TaIr (Pmma), (101) top surface, current along [010], single crystal with fully diffuse surfaces
functional: PBEsol + a Boltzmann size-effect model
remark: not checked against measurements; its bulk resistivity comes from a calculation that missed its lab check; the lattice has imaginary phonons at 295 K in one or more functionals
thin-film resistivity at 295 K and 5 nm thickness: 30.1 micro-ohm cm
thin-film resistivity at 295 K and 10 nm thickness: 27.7 micro-ohm cm
thin-film resistivity at 295 K and 20 nm thickness: 26.3 micro-ohm cm

CoPtO2 (R-3m), averaged over orientations, single crystal with fully diffuse surfaces
functional: r2SCAN+SOC + a Boltzmann size-effect model
remark: not checked against measurements; its bulk resistivity comes from a calculation that missed its lab check
thin-film resistivity at 295 K and 5 nm thickness: 18900 micro-ohm cm
thin-film resistivity at 295 K and 10 nm thickness: 10700 micro-ohm cm
thin-film resistivity at 295 K and 20 nm thickness: 6440 micro-ohm cm
thin-film resistivity at 295 K and 50 nm thickness: 3700 micro-ohm cm